{"formula": "intermetallic NbWMo", "sg": "P3m1", "xc": "PET-OMat-S (machine-learned potential)", "cell volume per atom [Å3/atom]": 16.6}